First-principles data

crystal	symmetry	theory	surface energy [J/m2]
InGa₂Sb₃(331̄) surface	Cc, monoclinic	r2SCAN+rVV10	0.63